DFT results

(011) CdAsP surface (I2₁2₁2₁, orthorhombic) | r2SCAN | surface energy 0.70 J/m2
(105) Ba₂Cu₆P₅ surface (I4/mmm, tetragonal) | r2SCAN | work function 4.21 eV
GaAsS₃ (Cmc2₁, orthorhombic) | rev-vdW-DF2 | formation energy -0.39 eV/atom
4H-BaRuO₃ | the RPA on formation and cohesion (on r2SCAN's orbitals) | cohesive energy by the RPA 5.11 eV per atom | formation energy by the RPA -1.96 eV per atom
kotoite-type Mg₃(BO₃)₂ | HSE06 | calculated least direct gap 7.69 eV
AgPF₆ (Fm-3m, cubic) | AFQMC on the volume (with the RPA's size correction) | volume by AFQMC 16.89 Å³ per atom | correction by AFQMC to the volume 0.1 %
α′-FeCo | OFR2 | largest atomic moment 2.88 μB | magnetisation 2.41 T | size of the spin polarisation at Fermi level 54 % | lead of parallel spins over the best other order 240 meV per magnetic atom; vs measured: ordered moment = 2.9 μB (for Fe), saturation magnetisation = 2.433 T (wairauite)
(221) FeCo₃ surface (Pm-3m, cubic) | r2SCAN | work function 4.67 eV
(210) CoB surface (Pnma, orthorhombic), without spin polarization | r2SCAN | work function 5.33 eV
PbS3 (P21/m) | r2SCAN+rVV10 | shear modulus 13 GPa | Young's modulus 31 GPa
ZnBe₃O₄ (I-42m, tetragonal) | HSE06 | calculated band gap 6.37 eV
NaCl-type YAs | r2SCAN | relative energy of the zinc-blende form 551 meV per atom
(221) Dy₃GaS₆ surface (Cmc2₁, orthorhombic) | r2SCAN+rVV10 | surface energy 0.76 J/m2
Sc2GeSe (R-3m) | the RPA on formation and cohesion (on r2SCAN's orbitals) | formation energy by the RPA -1.36 eV per atom | cohesive energy by the RPA 4.88 eV per atom
TaNiAs (Pnma, orthorhombic) | r2SCAN+rVV10 | density 12.54 g/cm³ | energy above competing phases 26 meV/atom | cohesive energy 5.88 eV/atom | states at Fermi level 0.12 per eV per atom
Ti₄BeBi₂ (I4/mcm, tetragonal) | r2SCAN | volume 19.3 Å³/atom
BeCdSi₂P₄ (I-4, tetragonal) | r2SCAN | bulk modulus 90 GPa
dhcp La (P63/mmc) | the RPA on the bulk modulus (on r2SCAN's orbitals) | bulk modulus by the RPA 28.3 GPa; vs measured: bulk modulus = 27.9 GPa (α, 298 K)
CaW₃O₉ (P2₁/m, monoclinic) | HSE06 | calculated band gap 0.00 eV
CuZn₂GaTe₄ (I-42m, tetragonal) | AFQMC on cohesion (with the RPA's size correction) | cohesive energy by AFQMC 2.82 eV per atom | share of the cohesive energy that comes from correlation 49 %
Li₂Mn₃Si₂O₈ (P1, triclinic), element: Mn | PBEsol+U+V | mean U by linear response 6.56 eV | mean V to the ligands by linear response 1.05 eV | d share of the valence-band top by PBEsol+U+V 23 %
Th₂TcAl₃ (P6₃/mmc, hexagonal), compare: mixture | RPBE against the same mixture relaxed again | energy in RPBE above the mixture of its competing phases -26 meV per atom
chalcopyrite CaGeN₂ | r2SCAN | calculated band gap 3.34 eV
DyCo3NiC (P6/mmm) | r2SCAN | density 9.68 g/cm³ | energy above competing phases 130 meV/atom | states at Fermi level 0.73 per eV per atom